Computed values

| formula | symmetry | case | method | lowest zone-center optical phonon frequency (negative if imaginary) [cm^-1] |
|---|---|---|---|---|
| Zn3Mg2STe4 | R3m | - | SevenNet-l3i5 (machine-learned potential) | 28.20 |
| KCuGaBO4 | I-4 | - | r2SCAN meta-GGA | 63.04 |
| YCu3P2 | P-3m1 | - | r2SCAN meta-GGA | 96.43 |
| In4AlSb5 | R3m | - | PET-OMAD-S (machine-learned potential) | 26.80 |
| Rh2Cu3 | R-3m | - | PET-MAD-S 1.6 (machine-learned potential) | 70.36 |
| 15R-SiC | R3m | -1.6% uniaxial strain along [11-20] | DFT (PBEsol) | 159.7 |
| Ti3Al3Si2C4 | P-3m1 | - | HSE06 hybrid DFT | 31.62 |
| Hf5Se | C2/m | on the lattice of Hf5Te | r2SCAN meta-GGA | 49.96 |